formula & symmetry & method & formation energy from the elements [eV atom⁻¹] \\
\hline
Na2Ta8C9 & R-3m, rhombohedral & r2SCAN & -0.46 \\
LiLu15Ti7WO40 & P1, triclinic & r2SCAN & -3.51 \\